First-principles data

Compound, Symmetry, System, Theory, Remark, Result
Sc3AuAl3Sn2, "P-62m, hexagonal", -, r²SCAN, -, gold electric field gradient (Vzz) -8.54 ×10²¹ V/m²; Au quadrupolar asymmetry parameter ηQ 0.00
film of TmIn3(110) (Pm-3m) on Bi2Sn2O7(110) (Fd-3m), -, -, r2SCAN+rVV10 with HSE06 band edges, this method failed a lab check: a barrier's change between two metals on one substrate; 4f levels left out, Schottky barrier to the conduction band 0.29 eV
CoNiPd6, "P4/mmm, tetragonal", -, r²SCAN, -, occupation n_3d per Co atom 7.5; occupied Co 3d band center relative to the Fermi level -2.70 eV; occupation n_3d per Ni atom 8.7; occupied Ni 3d band center relative to the Fermi level -1.94 eV; occupation n_4d per Pd atom 9.3; occupied Pd 4d band center relative to the Fermi level -2.89 eV
V5W4Zn, P4/mmm, -, r²SCAN, -, single-crystal elastic constant C44 49.3 GPa
AuSCl5, "P2_1/c, monoclinic", gold-197 Mössbauer spectra, r2SCAN+rVV10, -, Au quadrupole splitting 1.04 mm/s; gold electric field gradient (Vzz) 8.85 ×10²¹ V/m²; Au quadrupolar asymmetry parameter ηQ 0.80
Ba8PdAu2Zn, P2/m, 197Au Mössbauer spectrum, r²SCAN, -, Au quadrupole splitting 0.23 mm/s; gold electric field gradient (Vzz) 1.96 ×10²¹ V/m²; Au quadrupolar asymmetry parameter ηQ 0.79
Ba2IrCuN, "P4/mmm, tetragonal", -, r2SCAN+rVV10, -, magnitude of the Ir quadrupole coupling constant 1185 MHz; position of the highest-frequency peak in the iridium NQR spectrum 592 MHz
AcRuIrGe2, "I-4m2, tetragonal", iridium-193 Mössbauer spectra, r²SCAN, -, Ir quadrupole splitting 1.00 mm/s; iridium electric field gradient (Vzz) 6.52 ×10²¹ V/m²; Ir quadrupolar asymmetry parameter ηQ 0.00
CaAlSiH, "P3m1, trigonal", T = 600 K, r²SCAN, -, heat-capacity-weighted mean anharmonic linewidth relative to frequency (%) 4.4
SrCa(CO3)2, "Pmc2_1, orthorhombic", T = 300 K, r²SCAN, -, intragrain lattice thermal conductivity along a for a grain size of 100 nm 1.4 W/(m K); lattice thermal conductivity along the b axis within a single 100 nm grain 1.6 W/(m K); lattice thermal conductivity along the c axis within a single 100 nm grain 1.7 W/(m K)
CrFeGe2, "P2_1, monoclinic", -, r2SCAN + spin-orbit coupling, -, anisotropy constant K 0.034 MJ/m³; E_MCA 0.0058 meV per magnetic atom
Pd7Se4(100) (P2_12_12)/Ba3SiO5(001) (I4/mcm), -, -, r2SCAN+rVV10, this method failed a lab check: work of separation, work of separation 0.94 J m-2